First-principles data

* decomposition of surface-bound CCCH(O)O to surface-bound CCCHO and oxygen adatom on Mo(321): r2SCAN+rVV10//rev-vdW-DF2 (remark: the same calculation in rev-vdW-DF2 missed its lab check) activation barrier relative to the adsorbed reactant 0.11 eV
* reaction cyclo[C(CCH2)CCHCHCH]* → cyclo[CCCHCHCH]* + CH2C* on Si-terminated NiSi2(111): rev-vdW-DF2 (remark: this method missed its lab check) activation barrier relative to the adsorbed reactant 1.61 eV
* dissociation of BHOCH(CH2N(CH3)2)(CH3)* into dmap* and BH* on the Ni(111) surface, dmap: 1-dimethylamino-2-propoxide: rev-vdW-DF2 (remark: this method missed its lab check) activation barrier relative to the adsorbed reactant 1.36 eV
* surface reaction CH2N(a) → HCN(a) + H(a) on the Si termination of hexagonal MoSi2(10-11): optB88-vdW//rev-vdW-DF2 (remark: the same calculation in rev-vdW-DF2 missed its lab check) activation barrier relative to the adsorbed reactant 0.85 eV
* HCN* decomposition to CH* + N* on the mixed N–Ti termination of TiN(100): rev-vdW-DF2 (remark: this method missed its lab check) activation barrier relative to the adsorbed reactant 2.54 eV, saddle-point energy with respect to the gaseous reactant 1.89 eV
* F atom transfer from adsorbed SiF3I to the Si-terminated Mo3Si(110) surface, leaving SiF2I*: rev-vdW-DF2 (remark: this method missed its lab check; DFT didn't follow the whole path) activation barrier relative to the adsorbed reactant 0.85 eV, saddle-point energy with respect to the gaseous reactant 0.35 eV
* surface reaction CHOH(a) → COH(a) + H(a) on the N termination of ε-TaN(10-11): optB88-vdW//rev-vdW-DF2 (remark: the same calculation in rev-vdW-DF2 missed its lab check) activation barrier relative to the adsorbed reactant 0.74 eV
* decomposition of surface-bound CH2CHCCH to surface-bound CH2CHCC and hydrogen adatom on Ru(10-15): rev-vdW-DF2 (remark: this method missed its lab check) activation barrier relative to the adsorbed reactant 0.21 eV, saddle-point energy with respect to the gaseous reactant -3.97 eV
* bond-breaking step that turns adsorbed C2H6 into adsorbed C2H5 plus hydrogen adatom on Al/Ni-terminated NiAl(110): r2SCAN+rVV10//rev-vdW-DF2 (remark: the same calculation in rev-vdW-DF2 missed its lab check) activation barrier relative to the adsorbed reactant 1.24 eV, saddle-point energy with respect to the gaseous reactant 1.03 eV
* TaCl(a) → Ta(a) + Cl(a) dissociation step on the Si-terminated TaSi2(10-12) facet: optB88-vdW//rev-vdW-DF2 (remark: the same calculation in rev-vdW-DF2 missed its lab check) activation barrier relative to the adsorbed reactant 1.62 eV
* dissociation of Mo(NH)Br3* into MoBr3* and NH* on Mo/N-terminated β-Mo2N(001): r2SCAN+rVV10//rev-vdW-DF2 (remark: the same calculation in rev-vdW-DF2 missed its lab check; the program warned about an electronic state; a reactant or product has no intact minimum) activation barrier relative to the adsorbed reactant 1.06 eV
* the reaction Ti(N(CH3)2)2* → Ti(N(CH3)2)* + N(CH3)2* on Al-terminated γ-TiAl(110): optB88-vdW//rev-vdW-DF2 (remark: the same calculation in rev-vdW-DF2 missed its lab check) activation barrier relative to the adsorbed reactant 1.17 eV
* bond-breaking step that turns adsorbed OSiO into adsorbed SiO plus oxygen adatom on Al/Co-terminated CoAl(110): optB88-vdW//rev-vdW-DF2 (remark: the same calculation in rev-vdW-DF2 missed its lab check) activation barrier relative to the adsorbed reactant 0.49 eV
* bond-breaking step that turns adsorbed Sc(C2H5)I2 into adsorbed Sc(C2H4)I2 plus hydrogen adatom on Al/Sc-terminated Al3Sc(111): optB88-vdW//rev-vdW-DF2 (remark: the same calculation in rev-vdW-DF2 missed its lab check; the barrier may be too low, as DFT didn't follow the whole path) activation barrier relative to the adsorbed reactant 0.80 eV
* the reaction iPr-amd* → CH3CH(CH2)NC(CH3)NCH(CH3)CH3* + H* on Co/Si-terminated CoSi(100), iPr-amd: N,N'-diisopropylacetamidinate: RPBE//rev-vdW-DF2 activation barrier relative to the adsorbed reactant 0.78 eV
* fragmentation of adsorbed SiH3OH into SiH3 and OH adspecies on Si-terminated Mo5Si3(110): RPBE//rev-vdW-DF2 activation barrier relative to the adsorbed reactant 1.38 eV, saddle-point energy with respect to the gaseous reactant 0.70 eV
* bond-breaking step that turns adsorbed CH3CCHC into adsorbed CH2CCHC plus hydrogen adatom on Al/Ir-terminated IrAl(110): RPBE//rev-vdW-DF2 activation barrier relative to the adsorbed reactant 0.99 eV
* the reaction Ti(cyclo[CCHCHCHCH])Cl3* → TiCl3* + cyclo[CCHCHCHCH]* on Si-terminated C54-TiSi2(111): r2SCAN+rVV10//rev-vdW-DF2 (remark: the same calculation in rev-vdW-DF2 missed its lab check) activation barrier relative to the adsorbed reactant 1.28 eV
* I atom transfer from adsorbed SiI3CH3 to the Si-terminated NbSi2(10-12) surface, leaving SiI2CH3*: r2SCAN+rVV10//rev-vdW-DF2 (remark: the same calculation in rev-vdW-DF2 missed its lab check; an adsorbed state has a lower form, perhaps behind a barrier) activation barrier relative to the adsorbed reactant 0.26 eV
* decomposition of surface-bound CFCO to surface-bound CCO and fluorine adatom on Cu(111): RPBE//rev-vdW-DF2 activation barrier relative to the adsorbed reactant 0.25 eV
* the reaction PF3* → PF2* + F* on Ni-terminated δ-Ni2Si(100) (axes b < a < c): rev-vdW-DF2 (remark: this method missed its lab check) activation barrier relative to the adsorbed reactant 1.16 eV, saddle-point energy with respect to the gaseous reactant -0.48 eV
* the reaction CH2CC* → CHCC* + H* on Co(0001): RPBE//rev-vdW-DF2 activation barrier relative to the adsorbed reactant 1.00 eV
* CH3OH(a) → CH3(a) + OH(a) on the iridium (211) surface: RPBE//rev-vdW-DF2 activation barrier relative to the adsorbed reactant 1.60 eV, saddle-point energy with respect to the gaseous reactant 1.33 eV
* fragmentation of adsorbed Al(C2H5)Cl into AlCl and C2H5 adspecies on Al-terminated RuAl(100): rev-vdW-DF2 (remark: this method missed its lab check) activation barrier relative to the adsorbed reactant 0.56 eV
* elementary step CCCC* + * → CCC* + C* on Rh(211): optB88-vdW//rev-vdW-DF2 (remark: the same calculation in rev-vdW-DF2 missed its lab check) activation barrier relative to the adsorbed reactant 1.16 eV
* the reaction SiN(CH3)2* → N(CH3)2* + Si* on Si-terminated HfSi(210) (axes b < c < a): r2SCAN+rVV10//rev-vdW-DF2 (remark: the same calculation in rev-vdW-DF2 missed its lab check) activation barrier relative to the adsorbed reactant 0.93 eV
* decomposition of surface-bound SiCl to Cl* and Si* on Si-terminated CoSi2 (111): r2SCAN+rVV10//rev-vdW-DF2 (remark: the same calculation in rev-vdW-DF2 missed its lab check) activation barrier relative to the adsorbed reactant 0.96 eV
* reaction Ti(CH3NCH2)(N(CH3)2)3* → Ti(N(CH3)2)3* + CH3NCH2* on Al-terminated Al3Ti(110): RPBE//rev-vdW-DF2 (remark: the barrier may be too low, as DFT didn't follow the whole path) activation barrier relative to the adsorbed reactant 0.83 eV
* the reaction cyclo[CH2CH2CH2CHCH]* → cyclo[CH2CH2CHCHCH]* + H* on Si-terminated MnP-type RhSi(011) (axes b < a < c): rev-vdW-DF2 (remark: this method missed its lab check) activation barrier relative to the adsorbed reactant 0.69 eV, saddle-point energy with respect to the gaseous reactant -0.39 eV
* H atom transfer from adsorbed AlH2 to the Al-terminated Al3Ta(110) surface, leaving AlH*: rev-vdW-DF2 (remark: this method missed its lab check; the saddle has no imaginary mode on a rigid slab; the top lies below the separated reactants or products) activation barrier relative to the adsorbed reactant 0.44 eV
* dissociation of CH3N* into CH3* and N* on the Si-terminated TiSi(210) surface (lattice parameters b < c < a): optB88-vdW//rev-vdW-DF2 (remark: the same calculation in rev-vdW-DF2 missed its lab check) activation barrier relative to the adsorbed reactant 1.65 eV
* Cl abstraction from adsorbed cyclo[CH(SiCl3)CHCHCHCH] giving adsorbed cyclo[CH(SiCl2)CHCHCHCH] and adsorbed Cl on Ru/Si-terminated CsCl-type RuSi(110): r2SCAN+rVV10//rev-vdW-DF2 (remark: the same calculation in rev-vdW-DF2 missed its lab check; DFT didn't follow the whole path) activation barrier relative to the adsorbed reactant 1.58 eV, saddle-point energy with respect to the gaseous reactant 0.03 eV